Compound, Space group, System, Method, Remark, Result
AuK3Se2, R-3c, -, "r2SCAN, of the electrons alone, at long wavelengths", -, linear birefringence 0.386; refraction index 1.895
Al3B4O12Tm, R32, -, HSE06, 4f levels left out, calculated direct gap Eg^dir 7.70 eV
AgBrIn2S3, Imm2, temperature: 300, "Boltzmann equation in PET-MAD, on a structure that the potential relaxed and DFT didn't", -, "directionally averaged lattice contribution to the thermal conductivity at 300 K (MLFF + BTE) 0.84 W/m·K; largest principal value of the lattice thermal conductivity tensor at 300 K (machine learning interatomic potential, phonon BTE) 0.90 W/m·K; κL along the lowest-κ direction at 300 K (MLIP, BTE) 0.73 W/m·K; MLIP-based Boltzmann-transport lattice thermal conductivity anisotropy (highest/lowest direction) at 300 K 1.23; mean lattice contribution to the thermal conductivity at 300 K with all elements monoisotopic (Boltzmann equation, machine-learnt potential) 0.84 W/m·K; mean relative phonon linewidth at 300 K (BTE, machine-learning potential) 5.5 %"
Nb2Sb3Sn, Fmm2, -, PBEsol, -, 300 K nanowire resistivity for a square cross section 8 nm on a side 58.2 micro-ohm cm
LiSnSb2, R-3m, -, r2SCAN, -, V/N 26.7 Å^3/atom
CsS2Sb, C2/c, -, HSE06, -, calculated electronic band gap 2.55 eV
Bi2Ca2Sr, P-3m1, -, r2SCAN+rVV10, -, calculated electronic band gap 1.42 eV
B2Ir4Mg2PdSi, P4/mbm, -, "a learned potential, quasi-harmonic to first order, on a structure that the potential relaxed and DFT didn't", -, mean linear thermal expansivity at 300 K calculated with a machine-learned force field (MLFF) 8.6 ppm/°C; mean linear thermal expansion coefficient from 300 to 1000 K predicted by a machine-learning potential 9.5 ppm/°C; mean Grüneisen constant at 300 K using a machine-learned force field 2.11; thermal pressure coefficient αK_T at 300 K (MLIP) 5.97 MPa/K; a-axis CTE at 300 K (MLIP) 8.6 ppm/°C; MLIP-predicted axial thermal expansion coefficient αb at 300 K 8.6 ppm/°C
B2Ge2O8Sr, Pnma, -, r2SCAN, -, highest hole effective mass in any crystal direction 48.66 m_e; VB1–VB2 splitting at the VBM 0.06 eV; minimum interband spacing to the next-higher band over near-edge electron states 1.19 eV; smallest energy separation to the next band among states near the valence band maximum 0.00 eV; magnitude of the exchange splitting of the conduction band edge 0.00 eV; splitting between the spin-up and spin-down valence band maxima 0.00 eV
Li2ZnGeTe4, I-4, -, r2SCAN, -, magnetization M 0.00 μB per atom
BiHfSbO6, P312, -, DD-r2SCANH with spin-orbit coupling, -, calculated electronic band gap 3.72 eV
Lu2MgSe4, Fd-3m, -, r2SCAN+rVV10, -, highest hole effective mass in any crystal direction 0.89 m_e; VB1–VB2 splitting at the VBM 0.00 eV; minimum interband spacing to the next-higher band over near-edge electron states 0.51 eV; smallest energy separation to the next band among states near the valence band maximum 0.00 eV; heavier-carrier mean m* 0.89 m_e